DFT results

- CsCuO (cesium copper oxide) in I4/mmm: hybrid DFT (HSE06) elastic modulus C<sub>33</sub> 44.26 GPa, elastic modulus C<sub>44</sub> 5.18 GPa, Poisson's ratio ν<sub>H</sub> in the Hill approximation 0.344, polycrystalline P-wave velocity 2.799 km s⁻¹, transverse elastic wave velocity in the polycrystal 1.364 km s⁻¹, θ<sub>D</sub> from elastic constants 156.0 K
- Hf-Pt-Au compound Hf<sub>5</sub>Pt<sub>4</sub>Au in P4/mmm: DFT (r2SCAN) mean atomic volume 18.4 A^3/atom
- NiCr<sub>2</sub>SnO<sub>6</sub> (nickel chromium tin oxide) in R3, (11-20) biaxial strain, ε = -0.75%: DFT (r2SCAN) magnetic moment per atom 0.40 μB per atom
- Ba-Pb-Bi compound Ba<sub>2</sub>PbBi<sub>2</sub> in Cmc2<sub>1</sub>: PET-OMat-S (machine-learned potential) enthalpy of formation -0.66 eV per atom
- CuCdAlSe3 in Cm, on the lattice of CuCdAlS3: evGW0@r2SCAN computed lowest direct band-gap energy E<sub>dir</sub> 1.761 eV
- MoSiC<sub>2</sub> in R3m: DFT (r2SCAN) average DOS within approximately ±0.4 eV of the Fermi level 0.408 states/eV per atom
- Cu-Ni-Al compound Cu<sub>4</sub>NiAl<sub>5</sub> in P4/mmm: SOGGA11 average DOS within approximately ±0.2 eV of the Fermi level 0.246 states/eV per atom
- Mo<sub>4</sub>NiGaS<sub>8</sub> (molybdenum nickel gallium sulfide) in F-43m, fixed Cr<sub>4</sub>NiGaS<sub>8</sub> cell: vdW-DF computed band gap 0.00 eV
- Sn2SO5 in P-421c: SevenNet-0 (machine-learned potential) mean atomic volume 18.1 A^3/atom
- B<sub>4</sub>NPAs<sub>2</sub> in P-4m2: AM05 mean atomic volume 11.0 A^3/atom
- CsRbPtC<sub>2</sub> (cesium rubidium platinum carbide) in P3m1: MS0 (remark: doubtful) directionally averaged hole effective mass (harmonic mean) 0.339 m_0
- rutile vanadium dioxide, +1.5% [110] uniaxial strain: hybrid DFT (HSE06) maximum site-projected spin moment 1.025 μ_B
- Ni<sub>7</sub>Si (nickel silicide) in Fm-3m, +2.4% [111] uniaxial strain: DFT-PBEsol average DOS within approximately ±0.2 eV of the Fermi level 1.276 states/eV per atom, near-E<sub>F</sub> spin polarization -63.60 %, maximum site-projected spin moment 0.602 μ_B, E<sub>strain</sub> 5.908 meV/atom, axial stress under uniaxial loading (tensile positive) 7.817 GPa
- Zr<sub>2</sub>PbB (zirconium lead boride) in R-3m, fixed Zr<sub>2</sub>GaB cell: DFT (r2SCAN) (remark: doubtful) average Fermi velocity 5.395 10⁵ m/s
- CsCrTe<sub>2</sub> (cesium chromium telluride) in R3m, P = 1.5 GPa: MACE-MPA-0 (machine-learned potential) mean atomic volume 32.2 A^3/atom
- Cd<sub>2</sub>Sn<sub>2</sub>ZnSe<sub>5</sub> (cadmium tin zinc selenide) in R3m, P = 1.5 GPa: DFT-PBEsol average DOS within approximately ±0.2 eV of the Fermi level 0.115 states/eV per atom